First-principles data

| Compound | Symmetry | Case | Theory | Remark | Result |
|---|---|---|---|---|---|
| WN | I4/mmm | - | r²SCAN+rVV10 | - | electronic DOS in a window of about ±0.2 eV centered on the Fermi energy 0.384 states/eV per atom; mean magnitude of the group velocity on the Fermi surface 3.734 10⁵ m/s |
| InYN2 | P4/mmm | - | AM05 | doubtful | electronic DOS in a window of about ±0.2 eV centered on the Fermi energy 0.028 states/eV per atom |
| Heusler InAg2Li | Fm-3m | +2% uniaxial deformation along [111], cell otherwise fixed | WC | - | electronic DOS in a window of about ±0.2 eV centered on the Fermi energy 0.283 states/eV per atom; mean magnitude of the group velocity on the Fermi surface 12.20 10⁵ m/s |
| TiPt2IrSi4 | Pm | at the lattice parameters of IrPt2NiSi4 | revPBE | doubtful | electronic DOS in a window of about ±0.2 eV centered on the Fermi energy 0.323 states/eV per atom |
| SnTiSe4 | P2/m | - | r²SCAN+D3(BJ) | - | electronic DOS in a window of about ±0.2 eV centered on the Fermi energy 0.228 states/eV per atom |
| Hg2CuZr | F-43m | - | DFT-PBE | - | electronic DOS in a window of about ±0.2 eV centered on the Fermi energy 0.434 states/eV per atom; mean magnitude of the group velocity on the Fermi surface 5.499 10⁵ m/s |
| ReVTa | Imma | +2% uniaxial deformation along [001], cell otherwise fixed | DFT-r2SCAN | - | electronic DOS in a window of about ±0.2 eV centered on the Fermi energy 0.804 states/eV per atom |
| Mn2CuScS4 | P4/mmm | - | DFT-PBEsol | - | electronic DOS in a window of about ±0.2 eV centered on the Fermi energy 0.512 states/eV per atom; spin polarization P close to the Fermi level 34.88 %; max. atomic spin moment ms 1.192 μB |
| Si5C4Ge | R3m | under an applied pressure of 5 GPa | DFT-r2SCAN | doubtful: the cell's symmetry or starting geometry may have kept it from a lower structure | electronic DOS in a window of about ±0.2 eV centered on the Fermi energy 0.212 states/eV per atom |
| In2NSb | P-4m2 | - | DFT-r2SCAN | doubtful | electronic DOS in a window of about ±0.2 eV centered on the Fermi energy 0.386 states/eV per atom; mean magnitude of the group velocity on the Fermi surface 5.256 10⁵ m/s |
| TiZrHf2Si4 | Pm | [010], [001] shear strain component = +0.75% | DFT-PBE | - | electronic DOS in a window of about ±0.2 eV centered on the Fermi energy 0.253 states/eV per atom |
| GaBNSb | Pmm2 | under an applied pressure of 1.5 GPa | rev-vdW-DF2 | - | electronic DOS in a window of about ±0.2 eV centered on the Fermi energy 0.229 states/eV per atom |